Simulation summary

Cd4HgTe5 (I-4m2, #119) was studied in r2SCAN, where its average electron effective mass equals 0.07 m0. Mg2Zn2STe3 (Cm) was studied in vdW-DF3-opt2, where its average electron effective mass equals 0.16 m0. Within AK13, RbLiO (P4/nmm, #129) is found to have an average electron effective mass of 0.79 m0. RbLiSnCl6 (P312) was studied in LDA, where its average electron effective mass equals 0.89 m0. Within r2SCAN, Ba2Ca4P2SbAs (I4mm, #107) is found to have an average electron effective mass of 0.55 m0. Within TASK, SiSbH (P3m1, #156) is found to have an average electron effective mass of 0.27 m0. Within PBEsol+D3(BJ), HgGaAlTeS2Se (P1, #1) is found to have an average electron effective mass of 0.17 m0. Within PBEsol, CsNa2As (Fm-3m, #225) is found to have an average electron effective mass of 0.07 m0. Within r2SCAN, K2AcLaSe4 (P2/m, #10) (remark: doubtful) is found to have an average electron effective mass of 0.64 m0. MgTlInCl4 (Cm, #8) was studied in r2SCAN, where its average electron effective mass equals 0.78 m0. Sr3SnO4 (Amm2, #38) was studied in r2SCAN, where its average electron effective mass equals 1.23 m0. Within r2SCAN, Na5CuO2Te (P4/mmm, #123) (remark: doubtful) is found to have an average electron effective mass of 0.62 m0. Within PBEsol, BaCu2HfTe4 (I222) is found to have an average electron effective mass of 0.41 m0. In7P4As3 (R3m) was studied in r2SCAN, where its average electron effective mass equals 0.04 m0. BaGaTaO5 (C2/c) was studied in r2SCAN, where its average electron effective mass equals 0.72 m0. LiHg2AlSe4 (I-4) was studied in PBEsol, where its average electron effective mass equals 0.12 m0. BaCa4O5 (C2/m, #12) was studied in vdW-DF-cx, where its average electron effective mass equals 0.54 m0. Within rMS-RPBEl, Zn2OS (I-42d, #122) is found to have an average electron effective mass of 0.16 m0. Within r2SCAN, CdC2N2Se2 (C2/c, #15) is found to have an average electron effective mass of 1.21 m0. Within PBEsol, KSnSb (R3m, #160) (remark: doubtful) is found to have an average electron effective mass of 0.26 m0. Within PBEsol, NaCuC2 (P4/mmm, #123) is found to have an average electron effective mass of 0.34 m0. Within LMBJ, Rb2CaThTe4 (P2/m, #10) is found to have an average electron effective mass of 1.34 m0. Sr2F2ClBr (P4mm) was studied in HLE16, where its average electron effective mass equals 0.77 m0. LuAlTa2O8 (P2/m, #10) was studied in r2SCAN (remark: doubtful), where its average electron effective mass equals 0.95 m0.